Calculated properties

Task: estimate the r2SCAN result for CaRu2B2 (I4/mmm) (no spin).
Answer: calculated density 5.65 g/cm3, cohesive energy 5.82 eV per atom and density of states at the Fermi energy 0.358 per eV per atom

Task: estimate the r2SCAN result for Si₂(CN₂)N₂ (Aea2).
Answer: calculated density 2.23 g/cm3, signed distance to the hull of all other phases (positive above) 85 meV atom⁻¹ and cohesive energy 5.93 eV per atom

Q: What does r2SCAN give for BaFe₂P₂ (I4/mmm) (NM calculation)?
A: The calculated density is 5.82 g/cm3, the cohesive energy is 4.36 eV per atom and the density of states at the Fermi energy is 0.501 per eV per atom.

Q: What does r2SCAN+U give for Cu₂CoSiO₅ (C2/m)?
A: The calculated density is 4.75 g/cm3 and the signed distance to the hull of all other phases (positive above) is 37 meV atom⁻¹.

Q: What does r2SCAN give for tetragonal YPO₄?
A: The calculated density is 4.25 g/cm3, the signed distance to the hull of all other phases (positive above) is -193 meV atom⁻¹ and the cohesive energy is 6.45 eV per atom.
As measured, it has a density of 4.307 g/cm³ (xenotime (zircon type), 299 K, X-ray diffraction).

Q: What does r2SCAN+rVV10 give for Heusler Co2NbAl (Fm-3m)?
A: The calculated density is 7.61 g/cm3, the signed distance to the hull of all other phases (positive above) is -123 meV atom⁻¹, the cohesive energy is 5.56 eV per atom and the density of states at the Fermi energy is 0.20 per eV per atom.

Task: estimate the r2SCAN+U result for YbCuW₂O₈ (P2/c).
Answer: calculated density 8.32 g/cm3, signed distance to the hull of all other phases (positive above) -9 meV atom⁻¹ and density of states at the Fermi energy 0.52 per eV per atom

Task: estimate the r2SCAN result for rock-salt TiN (Fm-3m).
Answer: calculated density 5.42 g/cm3, signed distance to the hull of all other phases (positive above) -67 meV atom⁻¹, cohesive energy 6.68 eV per atom and density of states at the Fermi energy 0.41 per eV per atom
Experimentally, it has a density of 5.4 g/cm³ (face-centred cubic, 298 K) and a cohesive energy of 6.6 eV per atom (NaCl type).

Q: What does r2SCAN give for perovskite CsCaH₃ (Pm3̄m)?
A: The calculated density is 3.00 g/cm3, the signed distance to the hull of all other phases (positive above) is 6 meV atom⁻¹ and the cohesive energy is 2.46 eV per atom.

Q: What does r2SCAN give for Y₂Ir₂Ge (Immm)?
A: The calculated density is 10.53 g/cm3, the signed distance to the hull of all other phases (positive above) is 38 meV atom⁻¹, the cohesive energy is 6.19 eV per atom and the density of states at the Fermi energy is 0.60 per eV per atom.

Q: What does r2SCAN give for Sc₄Hf₃O₁₂ (P1̄)?
A: The calculated density is 6.83 g/cm3, the signed distance to the hull of all other phases (positive above) is 15 meV atom⁻¹ and the cohesive energy is 7.46 eV per atom.

Q: What does r2SCAN give for SrIrO₄ (C2/c)?
A: The calculated density is 6.32 g/cm3, the signed distance to the hull of all other phases (positive above) is 22 meV atom⁻¹ and the cohesive energy is 5.00 eV per atom.

Task: estimate the r2SCAN+rVV10 result for SrLaPd (Pnma).
Answer: calculated density 6.04 g/cm3, signed distance to the hull of all other phases (positive above) 87 meV atom⁻¹, cohesive energy 3.99 eV per atom and density of states at the Fermi energy 0.87 per eV per atom

Task: estimate the r2SCAN+rVV10 result for MgHgSe₂ (I4̄2d).
Answer: calculated density 5.80 g/cm3, signed distance to the hull of all other phases (positive above) 36 meV atom⁻¹ and cohesive energy 2.82 eV per atom

Task: estimate the r2SCAN result for SrSiF₆ (Fm3̄m).
Answer: calculated density 2.77 g/cm3, signed distance to the hull of all other phases (positive above) 42 meV atom⁻¹ and cohesive energy 5.23 eV per atom

Task: estimate the r2SCAN+U result for Co2Sc2O3Se2 (Immm).
Answer: calculated density 4.83 g/cm3